## monoclinic zirconium(IV) oxide, Sc_Zr-Ti_Zr associate, charge 0, spin 1/2, about C1 symmetry, nucleus: Zr with 7 O at 2.04 to 2.26 Å, 2.18 Å from the atom with the most spin
HSE06 hybrid DFT results
remark: a lower, rearranged state exists
⁹¹Zr quadrupole coupling constant C_Q: 14.2 MHz
η_Q: 0.84
spin density integrated over the atom's Voronoi cell: -0.012 electrons
atomic s spin population ρ_s (PAW sphere): -0.002 electrons
net p-electron spin within the atom's projector augmented-wave sphere: -0.001 electrons
d-orbital spin population in the atom's PAW sphere: -0.009 electrons

## ordered Hf0.5Zr0.5O2 (No. 7), F_O-Ti_Hf associate, polar orthorhombic phase, Hf and Zr in alternate (001) planes, charge +2, spin 1/2, on the O site with 1 Hf and 2 Zr at a mean 2.11 Å, about C1 symmetry, nucleus: Zr with 7 O at 2.02 to 2.36 Å, 2.36 Å from the atom with the most spin
PBEsol on HSE06 geometries results
remark: not checked against measurements
⁹¹Zr quadrupole coupling constant C_Q: -43.2 MHz